DFT results

Experiment gives bulk Si3N4 (amorphous) a band gap of 5.0 eV (stoichiometric). When a (0001)-oriented β-silicon nitride surface (4.3 Å film) is calculated with RPBE, the calculated band-gap energy is 1.33 eV.
We ran r²SCAN0 on Al11 Ge1 H36 (C2/m) (remark: doubtful) and found that its highest spin moment of any atom is 0.053 μB.
We ran SevenNet-0 (machine-learned potential) on Br at the Se position (Br$_{Se}$) in As3 Se1 Zr2 (P4mm) (1 in 4) and found that its substitution energy is 0.57 eV.
We ran r²SCAN0 on Hf at the Y position (Hf$_{Y}$) (4-fold site) in lanthanum yttrium lutetium oxide LaY$_{2}$LuO$_{6}$ (P3m1) (1 in 6) (remark: doubtful) and found that its calculated width of the largest electronic gap close to E$_{F}$ is 5.031 eV, its total magnetization of the cell is 0.500 μB and its highest spin moment of any atom is 0.049 μB.
When the (10-10) facet of cobalt nickel silicide CoNiSi$_{4}$ (R-3m) (6.5 Å film) is calculated with LDA (remark: doubtful: it includes the strain energy of another functional's geometry), the surface energy σ is 2.16 J/m2.
We ran rVV10 on Bi1 Ge1 Sb1 Te4 (R3m) and found that its unit-cell parameter a is 4.386 Å, its cell length c is 42.19 Å, its crystal density is 6.477 g/cm3, its mean nearest-neighbor separation is 3.047 Å and its average interlayer spacing is 14.06 Å.
We ran PBE on a neutral Al-on-Co antisite in B2 CoAl (Pm-3m) (32-atom cell) (remark: doubtful) and found that its total magnetization of the cell is 0.890 μB.
We ran PBEsol on the (010) surface of AgTlSe (Pnma) (11.5 Å film) and found that its IP is 4.73 eV.
We ran r²SCAN on Cl at the Se position (Cl$_{Se}$) in ordered CdS$_{0.5}$Te$_{0.25}$Se$_{0.25}$ (Pmm2) (1 in 4) and found that its substitution energy is 0.49 eV.
When Bi1 Ge4 Sb3 Te10 (Pm) is calculated with PBE0 (remark: doubtful: it includes the strain energy of another functional's geometry), the mixing enthalpy with respect to Cm Ge$_{2}$Sb$_{2}$Te$_{5}$ and Cm Ge$_{2}$Bi$_{2}$Te$_{5}$ is -0.372 meV per atom.
We ran r²SCAN on a (010)-oriented intermetallic Ni$_{3}$Sn$_{3}$Bi surface (Cm) (8.2 Å film) and found that its E$_{vac}$ − E$_{F}$ is 4.50 eV.
Experiment gives In0.5Al0.5N (alloy, wurtzite, P63mc) an optical gap of 2.56 eV (film, sputtered on sapphire, degenerate n-type 10^20-10^21 cm-3, Burstein-Moss shifted). We ran HSE06 on a (110)-oriented ordered In$_{0.5}$Al$_{0.5}$N surface (I-42d) (9.9 Å film) and found that its calculated minimum vertical band gap is 2.443 eV.